First-principles data

DFT-HSE06 gives Sc2GaAlO6 [R3] a calculated maximum gap around the Fermi energy of 6.643 eV and a calculated ε(lowest unoccupied) − ε(highest occupied) of 6.643 eV.

PBE+D3(BJ) predicts that AlGaZnO4 [Imma] (remark: doubtful: it includes the strain energy of another functional's geometry) has a formation enthalpy of -2.2 eV/atom.

DFT (LDA) gives W₃Mo(010) surface [No. 65] (4.4 Å film) an average DOS within approximately ±0.2 eV of the Fermi level of 1.008 states/eV per atom.

DFT-PBEsol gives BaCaNb₂O₆ [No. 123] a volume per atom of 13 A^3/atom.

DFT-PBE predicts that a sheet of CdI2-type GeI2 [P-3m1] (4 layers) has an electron affinity of 3.8 eV.

revPBE+D3(BJ) gives CdHg₂Te₃(010) surface [No. 44] (6.9 Å film) an electron affinity of 3.5 eV.

LDA (VWN) gives AuZr₂(001) surface [No. 139] (5.7 Å film) (remark: doubtful: it includes the strain energy of another functional's geometry) a surface energy γ of 2.4 J/m².

DFT-r2SCAN gives a (10-10) film of TiCrSb2 (about 14 Å thick, with Bi for the outermost Sb) (remark: doubtful) a total magnetic moment per atom of 0.6 μB per atom.

PBE+D3 gives the point defect Zn_Li in NaLiAl₂O₄ [No. 7] (1 in 4) (remark: doubtful: it includes the strain energy of another functional's geometry) an energy of substitution of 3.6 eV.

DFT-PBEsol gives the point defect Sb_Al in YRu₃Al₂ [No. 191] (1 in 12) (remark: doubtful: the average over energy may be far from the value at the Fermi level itself, and can even change the other way) an average DOS within approximately ±0.4 eV of the Fermi level of 1.095 states/eV per atom.

DFT (LDA) gives NbPS(001) surface [No. 71] (6.0 Å film) a workfunction of 5.3 eV.

DFT-PBE gives inverse perovskite Ca₃PbO (remark: doubtful) a v_L (polycrystal) of 4.674 km s⁻¹, a polycrystalline shear wave velocity of 2.921 km s⁻¹ and a Debye temperature derived from elastic moduli of 336.2 K.